DFT results

Calculations on Ag2MnF6 [P42/mnm] with r2SCAN+U yield an effective density of states in the valence band at room temperature of 2.1e+21 cm⁻³, an energy offset ΔE to the next same-spin valence band of 0.00 eV and an energy distance to the opposite-spin VBM of 0.05 eV.